DFT results

* low-density non-crystalline InGaZnO4 (mass density 4.75 g/cm³), nearest metal to an H on metal at an O vacancy holding one H (charge +1): LAK ΔSCF on r²SCAN geometries (remark: not checked against measurements; a learned potential made the glass; some sites include a lasting rearrangement of the glass) dispersion (1 s.d.) of gallium 2p core-level shifts among the 12 such sites occupied by gallium 0.29 eV, dispersion (1 s.d.) of indium 3d core-level shifts among the 7 such sites occupied by indium 0.22 eV
* amorphous In-Ga-Zn oxide (In:Ga:Zn = 1:1:2), nearest metal to an H on metal at interstitial H (charge -1): LAK ΔSCF on r²SCAN geometries (remark: not checked against measurements; a learned potential made the glass; some sites include a lasting rearrangement of the glass; most sites probably have a lower form) dispersion (1 s.d.) of gallium 2p core-level shifts among the 5 such sites occupied by gallium 0.22 eV, dispersion (1 s.d.) of zinc 2p core-level shifts among the 14 such sites occupied by zinc 0.28 eV